Computed values

Crystal & Symmetry & Functional & Reflectance (450 nm) [%] & Reflectance (550 nm) [%] & Reflectance (633 nm) [%] & Reflectance (650 nm) [%] \\
\hline
orthorhombic SrAu$_{2}$Al & Pnma & DFT-r2SCAN & 56 & 56 & 61 & 63 \\
orthorhombic Ca$_{5}$LaTl$_{6}$ & Cmmm & DFT-r2SCAN & 59 & 57 & 65 & 66 \\
La2MgCBi & P4/mmm & r²SCAN+rVV10 & 40 & 40 & 38 & 37 \\
orthorhombic RhPd$_{3}$Zn$_{4}$ & Pmmm & DFT-r2SCAN & 50 & 52 & 58 & 59 \\